Calculated properties

La2FeMo3C4 [C222] by DFT-LDA (remark: doubtful: it includes the strain energy of another functional's geometry) => E_mix (ref. LaFe2C2 and LaMo2C2, both I4/mmm) 39.10 meV/atom